First-principles data

* RuGa2 (space group #70), at 4.5 GPa: rev-vdW-DF2 (remark: without LO-TO splitting) maximum zone-center phonon frequency (no LO-TO splitting) 301 1/cm
* Sr4As2O (space group #107): r2SCAN meta-GGA static ε_r 36.1
* Ti2Pd3 (space group #12): r2SCAN meta-GGA density of states within about 0.2 eV of the Fermi energy 0.957 states/eV per atom, Drude plasma energy ħω_p averaged over directions 3.321 eV, orientationally averaged ρλ figure of merit 12.79 10⁻¹⁶ Ω m²
* Pt3Ag (space group I4/mmm): r2SCAN meta-GGA out-of-plane (c-axis) ρλ product 9.145 10⁻¹⁶ Ω m²
* TiVWSi6 (space group #42): r2SCAN meta-GGA bulk resistivity at room temperature 23.3 μΩ-cm
* CaLa2Ir (space group R3m), at 2 GPa: GGA-PBEsol atomic volume 33.1 Å³/atom
* K3VO8 (space group I-42m): HSE06 hybrid DFT theoretical bandgap energy 3.07 eV
* PdAuIn (space group #74): rVV10 (remark: doubtful: it includes the strain energy of another functional's geometry) ΔH_f -0.23 eV/atom